Computed values

When Ba$_{2}$SrPoO$_{6}$ in R-3 is calculated with r²SCAN shifted to the HSE06 gap, the long-wavelength limit of the optical refractive index n$_{∞}$ is 1.95, the high-frequency dielectric constant is 3.80, the real part of the complex refractive index at 589 nm is 2.00, the birefringence Δn at long wavelengths is 0.020, the refractive-index anisotropy at 589 nm is 0.021 and the Abbe number V$_{d}$ is 26.
We ran r²SCAN+rVV10 shifted to the HSE06 gap on Cl7K2Mg2Rb in I4/mmm and found that its long-wavelength limit of the optical refractive index n$_{∞}$ is 1.64, its high-frequency dielectric constant is 2.70, its real part of the complex refractive index at 589 nm is 1.66, its birefringence Δn at long wavelengths is 0.000, its refractive-index anisotropy at 589 nm is 0.000 and its Abbe number V$_{d}$ is 51.
When Ho$_{3}$Si$_{3}$O$_{10}$F in P2$_{1}$/c is calculated with r²SCAN shifted to the HSE06 gap, the long-wavelength limit of the optical refractive index n$_{∞}$ is 1.72, the high-frequency dielectric constant is 2.95, the real part of the complex refractive index at 589 nm is 1.73, the birefringence Δn at long wavelengths is 0.031, the refractive-index anisotropy at 589 nm is 0.032 and the Abbe number V$_{d}$ is 70.
We ran r²SCAN+U shifted to the HSE06 gap on La$_{5}$MnOs$_{3}$O$_{16}$ in P-1 and found that its long-wavelength limit of the optical refractive index n$_{∞}$ is 2.42, its high-frequency dielectric constant is 5.87, its real part of the complex refractive index at 589 nm is 2.72, its birefringence Δn at long wavelengths is 0.208, its refractive-index anisotropy at 589 nm is 0.358 and its photon energy hν at the 1 per micron onset of direct absorption is 2.19 eV.
We ran r²SCAN shifted to the HSE06 gap on BaAmO$_{3}$ in Imma and found that its long-wavelength limit of the optical refractive index n$_{∞}$ is 2.38, its high-frequency dielectric constant is 5.68, its real part of the complex refractive index at 589 nm is 2.75, its birefringence Δn at long wavelengths is 0.258, its refractive-index anisotropy at 589 nm is 0.487 and its photon energy hν at the 1 per micron onset of direct absorption is 2.36 eV.
We ran r²SCAN+U shifted to the HSE06 gap on NiCr3(OH)6Cl2 in R-3m and found that its long-wavelength limit of the optical refractive index n$_{∞}$ is 1.76, its high-frequency dielectric constant is 3.11, its real part of the complex refractive index at 589 nm is 1.80, its birefringence Δn at long wavelengths is 0.014, its refractive-index anisotropy at 589 nm is 0.015 and its Abbe number V$_{d}$ is 33.
We ran r²SCAN shifted to the HSE06 gap on KTa(PO4)2 in P-3 and found that its long-wavelength limit of the optical refractive index n$_{∞}$ is 1.68, its high-frequency dielectric constant is 2.82, its real part of the complex refractive index at 589 nm is 1.71, its birefringence Δn at long wavelengths is 0.020, its refractive-index anisotropy at 589 nm is 0.020 and its Abbe number V$_{d}$ is 36.
We ran r²SCAN+rVV10 shifted to the HSE06 gap on Tl$_{3}$YBi$_{2}$S$_{6}$ in C2/m and found that its long-wavelength limit of the optical refractive index n$_{∞}$ is 3.15, its high-frequency dielectric constant is 9.95, its real part of the complex refractive index at 589 nm is 3.79, its birefringence Δn at long wavelengths is 0.043, its refractive-index anisotropy at 589 nm is 0.030 and its photon energy hν at the 1 per micron onset of direct absorption is 2.11 eV.